Computed values

Q: What does HSE12s give for a (100)-oriented slab of La₃Pd (roughly 7 Å in thickness, outermost La sites occupied by Y)?
A: The calculated energy gap is 0.0 eV.

Task: estimate the HSE06 result for TmZnSn₂ (P4/nmm).
Answer: D(E) averaged from about 0.2 eV below to about 0.2 eV above EF 0.422 states/eV per atom, spin polarisation of the electronic states near the Fermi level -11.60 % and largest local spin magnetic moment μ_spin 1.136 μ_B

Task: estimate the PBEsol result for a (11-20)-oriented surface of Ge₃Si₂C (P3m1) (9.2-Å-thick slab).
Answer: E_surf 0.5 J/m2

Q: What does HSEsol give for WCoNi₂ (I-4m2)?
A: The D(E) averaged from about 0.4 eV below to about 0.4 eV above EF is 0.431 states/eV per atom.

Task: estimate the r2SCAN result for P substituting for O in Fe₃O₄ (I4₁/amd) (1 in every 16 substituted).
Answer: largest local spin magnetic moment μ_spin 3.939 μ_B

Task: estimate the r2SCAN+D3(BJ) result for N substituting for O (6-fold site) in Sr6NbO8 (I4/mmm) (1 in 16).
Answer: substitution energy E_sub 3.2 eV

Task: estimate the HSE06 result for a (11-20)-oriented surface of Al₂PAs (P-6m2) (9.1-Å-thick slab) (remark: doubtful: this k-mesh is coarse for a metal).
Answer: ionization energy 5.6 eV

Q: What does r2SCAN give for a (1 0 0)-oriented surface of Ga₂Sn₂Bi (P4/mbm) (8.5-Å-thick slab) (remark: doubtful)?
A: The D(E) averaged from about 0.2 eV below to about 0.2 eV above EF is 0.364 states/eV per atom.

Q: What does MACE-MPA-0 (machine-learned potential) give for Li substituting for Pt in L12 MnPt₃ (1 in every 24 substituted)?
A: The substitution energy E_sub is -0.3 eV.

Task: estimate the N12 result for Ta₃Al₂C (P4₁32).
Answer: formation energy per atom -0.5 eV per atom

Task: estimate the r2SCAN result for NaAcTe₂ (R-3m).
Answer: lattice parameter a 4.772 angstrom and c lattice constant 22.59 angstrom

Task: estimate the MVS result for Zn substituting for Fe in NbFeNiGa (I-4m2) (1 in 8) (remark: doubtful).
Answer: largest local spin magnetic moment μ_spin 2.362 μ_B

Task: estimate the r2SCAN-L result for 1T-VS₂.
Answer: D(E) averaged from about 0.4 eV below to about 0.4 eV above EF 0.603 states/eV per atom, spin polarisation of the electronic states near the Fermi level 51.33 % and largest local spin magnetic moment μ_spin 1.001 μ_B

Task: estimate the TM result for a neutral Zr-on-Cu antisite in Zr3CuAl3Si2 (P31m) (54-atom cell, from the pure elements) (remark: doubtful: it includes the strain energy of another functional's geometry).
Answer: ΔEf 3.2 eV

Q: What does WC give for Mo substituting for Ta in TaAu5 (Amm2) (1 in 6)?
A: The D(E) averaged from about 0.4 eV below to about 0.4 eV above EF is 0.523 states/eV per atom.

Q: What does r2SCAN-L give for Sn substituting for Mg in BaCa₄Mg (P4/mmm) (1 in every 4 substituted)?
A: The D(E) averaged from about 0.4 eV below to about 0.4 eV above EF is 1.115 states/eV per atom.